{"formula": "monoclinic hafnium oxide", "sg": "P21/c, no. 14", "case": "F_i–H_i, M_tot = 1 μ_B at q = +1, M_tot = 0 μ_B at q = 0", "xc": "HSE", "mass-weighted structural difference ΔQ = (Σ mi ΔR_i²)^½ between charge states +1 and 0 [amu^½ Å]": 3.51, "largest single-atom relaxation between charge states +1 and 0 [Å]": 0.30}
{"formula": "hexagonal lanthanum oxide", "case": "H_i, M_tot = 0 μ_B at q = +1, M_tot = 1 μ_B at q = 0", "xc": "HISS", "remark": "one charge is never the lowest (negative U)", "mass-weighted structural difference ΔQ = (Σ mi ΔR_i²)^½ between charge states +1 and 0 [amu^½ Å]": 2.89, "largest single-atom relaxation between charge states +1 and 0 [Å]": 0.12}
{"formula": "alpha-quartz SiO2", "sg": "P3221", "case": "Hf on Si's site next to interstitial H, net spin 0 μB at charge +1 and 1 μB at charge 0", "xc": "r²SCAN", "remark": "one charge is never the lowest (negative U)", "mass-weighted structural difference ΔQ = (Σ mi ΔR_i²)^½ between charge states +1 and 0 [amu^½ Å]": 4.59, "largest single-atom relaxation between charge states +1 and 0 [Å]": 0.34}
{"formula": "zincblende gallium arsenide", "case": "Va_Ga, M_tot = 1 μ_B at q = -2, M_tot = 0 μ_B at q = -3", "xc": "r²SCAN", "mass-weighted structural difference ΔQ = (Σ mi ΔR_i²)^½ between charge states -2 and -3 [amu^½ Å]": 2.37, "largest single-atom relaxation between charge states -2 and -3 [Å]": 0.14}